Computed values

We ran r2SCAN on Au3Ni4Si (P4/mmm) (at 9 GPa) and found that its a-axis lattice constant is 2.770 Å, its unit-cell edge length c is 13.12 Å, its density is 14.07 g/cm^3 and its average nearest-neighbor distance is 2.504 Å.
We ran PET-MAD-S 1.6 (machine-learned potential) on In4SeS4 (C2/m) and found that its wavenumber of the lowest-lying optical phonon at the Brillouin zone centre (negative if imaginary) is 61.93 cm^-1.
We ran SOGGA11 on Pt2S2Se4Sn (P3m1) (+1.5% uniaxial strain along [0001], other dimensions held) (remark: doubtful: the gap is so narrow that the bands may be crossed or inverted) and found that its calculated VBM–CBM gap is 0.08 eV.
When Sc2MnTeO8 (Cmmm) (spins ferromagnetic) is calculated with LDA+U, the magnetic moment is 0.25 Bohr magnetons per atom.
When In2MgO6Si (R-3) (on the lattice of MgY2SiO6) is calculated with r2SCAN, the elastic Debye temperature θD is 592.5 K.
We ran LDA on Hf3N7V4 (C2/m) and found that its electronic DOS in a window of about ±0.4 eV centered on the Fermi energy is 0.349 states/eV per atom.
When Co8MoNiTa2 (P3m1) is calculated with r2SCAN, the electronic DOS in a window of about ±0.4 eV centered on the Fermi energy is 1.080 states/eV per atom, the near-EF spin polarization is -23.76 % and the largest atomic spin magnetic moment is 1.800 μ_B.
Experimentally, NbRh (L1_0, P4/mmm) has a band gap of 0 eV (a metal, no gap). When NbRh (Cmmm) is calculated with r2SCAN, the calculated VBM–CBM gap is 0.00 eV.
We ran r2SCAN on MgSe2Te2Zn3 (Cmmm) and found that its E_f is -0.51 eV/atom.
When FeRh2Ti3 (P4/mmm) is calculated with PBEsol, the calculated VBM–CBM gap is 0.00 eV.
When NaNbO6W (P-421m) (+1% biaxial strain in the (001) plane, other dimensions held) is calculated with GLLB-SC, the directional harmonic mean hole mass ⟨1/mh*⟩⁻¹ is 6.236 m₀.
When CuTa (R-3m) is calculated with PET-MAD-S 1.6 (machine-learned potential), the cell volume per atom is 15.2 Å3/atom.
We ran HSE06 on CaMgO10Ti4 (Amm2) (+1% uniaxial strain along [001], other dimensions held) and found that its calculated VBM–CBM gap is 4.66 eV.
When Fe3Mn (Pmma) is calculated with PBEsol, the magnetic moment is 1.76 Bohr magnetons per atom.
We ran r2SCAN on Pb3STe2 (Immm) (+3% biaxial strain in the (010) plane, other dimensions held) and found that its directional harmonic mean hole mass ⟨1/mh*⟩⁻¹ is 0.155 m₀, its elastic strain energy is 20.57 meV per atom and its direction-averaged in-plane stress σip (positive for tension) is 3.163 GPa.
We ran PET-OMat-S (machine-learned potential) on C4TaTiW2 (P2/m) and found that its E_f is -0.33 eV/atom.